Simulation summary

- zeta-Ta$_{4}$C$_{3}$: DFT (r2SCAN) ε$_{misfit}$ on AlN(0001) (best match with symmetry retained) 0.9 %, area of the smallest interface cell matching the AlN(0001) substrate to within 2% 8 Å², epitaxial strain on AlN(0001) (best simple symmetry-preserving lattice match) 0.9 %, lattice mismatch strain with the AlN(0001) substrate at the best simple match 0.9 %
- Ta3WC3 (space group R3m): DFT (r2SCAN) ε$_{misfit}$ on AlN(0001) (best match with symmetry retained) 0.6 %, area of the smallest interface cell matching the AlN(0001) substrate to within 2% 8 Å², epitaxial strain on AlN(0001) (best simple symmetry-preserving lattice match) 0.6 %, lattice mismatch strain with the AlN(0001) substrate at the best simple match 0.6 %
- Hf$_{2}$B$_{2}$C (space group R$\bar{3}$m): DFT (r2SCAN) ε$_{misfit}$ on AlN(0001) (best match with symmetry retained) 2.9 %, area of the smallest interface cell matching the AlN(0001) substrate to within 2% 109 Å², epitaxial strain on AlN(0001) (best simple symmetry-preserving lattice match) 2.9 %, lattice mismatch strain with the AlN(0001) substrate at the best simple match 2.9 %